When the (170) surface of ZrS3 (space group Cmcm) (ending in S over S, Zr, S, S, S, S, Zr, S and Zr, from the bulk band edges) is calculated with HSE06, the EA is 4.53 eV.

When Li in an interstitial position (Li_{i}) in Rb2ZnH4 (rubidium zinc hydride) (space group Pnma) (in equilibrium with the phases into which the crystal would decompose) is calculated with r2SCAN with HSE06 band edges, the E_form (EF at midgap) is 0.47 eV.

When the Ba3Sr3As2P4(11-20) surface (space group P-62m) (top layer Sr, then 2 Sr, from the bulk band edges) is calculated with HSE06 (remark: The ionisation energy lies outside the usual range, so it may be wrong), the ionization potential (IP) is 2.10 eV.

When Hg on the Zn site (Hg_{Zn}) in HgZn2S3 (mercury zinc sulfide) (space group Fdd2) (site 8a at 0 0 0.5, in the growth that favours it most) is calculated with r2SCAN with HSE06 band edges, the charge-state +2 formation energy (EF at the VB maximum) is 0.77 eV and the charge-state 0 formation energy (EF at the VB maximum) is 0.10 eV.

When Dy on the Bi site (Dy_{Bi}) in DyBi2O4I (space group P4/mmm) (in the growth that favours it most) is calculated with r2SCAN with HSE06 band edges, the charge-state +2 formation energy (EF at the VB maximum) is 1.36 eV and the charge-state 0 formation energy (EF at the VB maximum) is 0.56 eV.

We ran HSE06 on the (011) surface of Li3AuS2 (lithium gold sulfide) (space group Ibam) (top layer a half layer of Li, then S, from the bulk band edges) and found that its ionization potential (IP) is 5.53 eV.

When H in an interstitial position (H_{i}) in Bi6WO12 (bismuth tungsten oxide) (space group R-3) is calculated with DD-RSH-CAM, the (+1/0) level relative to the valence band maximum is 3.16 eV, the (+1/0) level's depth below the conduction band minimum is 0.67 eV, the (0/-1) level relative to the valence band maximum is 3.61 eV and the (0/-1) level's depth below the conduction band minimum is 0.23 eV.

When a neutral vacancy on the N sublattice (V_{N}) in antiperovskite tetracobalt nitride (N-rich) is calculated with r²SCAN, the formation energy of the unrelaxed defect is 0.64 eV and the ΔM_net is 0.7 μ_B.